Te_S in stannite Cu₂HgGeS₄ (#121) (1-in-16 replacement) was studied in DFT-PBEsol, where its substitution energy E_sub equals 0.87 eV.
Within r2SCAN+D3(BJ), Sb_Te (site 2 of 3) in Hf₂NbS₃Te₃ (#156) (1-in-12 replacement) (remark: doubtful) is found to have a substitution energy E_sub of 1.32 eV.
Within r2SCAN+rVV10, Ni_Co in intermetallic YTi₂Co₂ (#139) (1-in-10 replacement) is found to have a substitution energy E_sub of -0.35 eV.
Ga_Zn (site 2 of 4) in HgZn₂SSe₂ (#6) (1-in-8 replacement) was studied in TPSS (remark: doubtful: it includes the strain energy of another functional's geometry), where its substitution energy E_sub equals 0.87 eV.
Within vdW-DF2, Mo substituting for Zr (13-fold site) in Co2Zr3Si4 (C2/m) (1 in 9) is found to have a substitution energy E_sub of 1.51 eV.
Within PET-MAD-S 1.6 (machine-learned potential), As_Te in Cu₂ZnSnSe₃Te (#8) (1-in-4 replacement) is found to have a substitution energy E_sub of 0.56 eV.
Within SCAN+rVV10, Cd_Ga in Ag₂GaBO₄ (#82) (1-in-5 replacement) (remark: doubtful: it includes the strain energy of another functional's geometry) is found to have a substitution energy E_sub of 3.34 eV.
P substituting for Sb in LaZnSbS (R-3m) (1 in 8) was studied in DFT-HSE06, where its substitution energy E_sub equals 0.03 eV.
Within DFT-HSE06, Zr_La in LaBiTe (lanthanum bismuth telluride) (#62) (1-in-8 replacement) (remark: doubtful: it includes the strain energy of another functional's geometry) is found to have a substitution energy E_sub of 3.22 eV.
Within DFT-r2SCAN, Li_Ru in CsCl-type RuSi (1-in-16 replacement) is found to have a substitution energy E_sub of 1.85 eV.
Ce_Mo in intermetallic Mo₃Ir (#223) (1-in-24 replacement) was studied in MACE-MPA-0 (machine-learned potential), where its substitution energy E_sub equals 0.65 eV.
Within DFT-r2SCAN, Te_Se (4-fold site) in Sn₂HgSe₃ (tin mercury selenide) (#15) (1-in-12 replacement) (remark: doubtful: it includes the strain energy of another functional's geometry) is found to have a substitution energy E_sub of 0.35 eV.
Pb substituting for Sn in Zr5Sn3C (P63/mcm) (1 in 12) was studied in DFT-HSE06, where its substitution energy E_sub equals 0.67 eV.
S substituting for I (site 2 of 5) in NbI5 (P21/c) (1 in 20) was studied in rVV10, where its substitution energy E_sub equals 0.84 eV.
Ti_Ga in wurtz-stannite AgCd₂GaS₄ (1-in-4 replacement) was studied in r2SCAN+rVV10 (remark: doubtful: it includes the strain energy of another functional's geometry), where its substitution energy E_sub equals -0.89 eV.
K substituting for La (next to 1 Ca, 3 La and 12 Pt) in CaLa3Pt8 (Cm) (1 in 9) was studied in vdW-DF-C09 (remark: doubtful: it includes the strain energy of another functional's geometry), where its substitution energy E_sub equals 2.21 eV.
W_Ag in B11 TiAg (#129) (1-in-16 replacement) was studied in DFT-r2SCAN, where its substitution energy E_sub equals 2.36 eV.
Al_Sn (site 3 of 6) in Sn₆GeSi₅ (#6) (1-in-12 replacement) was studied in PET-OMat-S (machine-learned potential), where its substitution energy E_sub equals 0.03 eV.
Within DFT-PBEsol, Gd_Ti (12-fold site) in Ti₅Te₄ (titanium telluride) (#87) (1-in-15 replacement) is found to have a substitution energy E_sub of 0.82 eV.
Within SevenNet-0 (machine-learned potential), Sr_Y (site 3 of 3) in intermetallic MgY₃Ag₄ (#123) (1-in-12 replacement) is found to have a substitution energy E_sub of 0.28 eV.
Pb_In in CdIn₂Se₄ (cadmium indium selenide) (#141) (1-in-8 replacement) was studied in DFT-r2SCAN, where its substitution energy E_sub equals 1.23 eV.
Within PET-MAD-S 1.6 (machine-learned potential), As_Ge (site 2 of 3) in Y₂CuNi₃Ge₄ (yttrium copper nickel germanide) (#115) (1-in-12 replacement) is found to have a substitution energy E_sub of -0.14 eV.
Sn_Sb in RbLi₂SbBr₆ (#148) (1-in-4 replacement) was studied in MACE-MPA-0 (machine-learned potential), where its substitution energy E_sub equals -0.15 eV.
Within DFT-PBEsol, Si_As in La₆As₂P₃Se (#2) (1-in-6 replacement) is found to have a substitution energy E_sub of 2.20 eV.
Within OFR2, Cu_Ag in intermetallic SrAg₂Al₃ (#191) (1-in-12 replacement) (remark: doubtful: it includes the strain energy of another functional's geometry) is found to have a substitution energy E_sub of 0.05 eV.
Te_As (site 3 of 3) in InGa₅PAs₅ (#3) (1-in-10 replacement) was studied in DFT-r2SCAN (remark: doubtful), where its substitution energy E_sub equals 1.07 eV.
Within DFT-r2SCAN, Co substituting for Ni (9-fold site) in Hf2TiPt2Ni2As4 (Pm) (1 in 6) is found to have a substitution energy E_sub of 0.31 eV.
Within DFT-PBEsol, Se substituting for S (3-fold site) in LiMn3S4F2 (P-3m1) (1 in 12) (remark: doubtful: it includes the strain energy of another functional's geometry) is found to have a substitution energy E_sub of 0.31 eV.
P_Se (next to 1 Nb and 2 Ti) in a sheet of Nb₂TiSe₆ (niobium titanium selenide) (1-in-18 replacement) was studied in vdW-DF-C09 (remark: doubtful: it includes the strain energy of another functional's geometry), where its substitution energy E_sub equals 1.24 eV.
Within optB88-vdW, Rh_Ta in TaB₂ (tantalum boride) (#164) (1-in-18 replacement) (remark: doubtful: it includes the strain energy of another functional's geometry) is found to have a substitution energy E_sub of 1.51 eV.
Ir_Al in cubic TiAl₃ (1-in-24 replacement) was studied in DFT-PBEsol, where its substitution energy E_sub equals -2.08 eV.
Ir_Ti in intermetallic Ti₃Al (#194) (1-in-18 replacement) was studied in DFT-PBEsol, where its substitution energy E_sub equals -0.86 eV.